1. Ir₃V₂Mg [P4/mmm]: r2SCAN meta-GGA nearest-neighbour V–Ir distance 2.56 Å, nearest-neighbour Mg–Ir distance 2.77 Å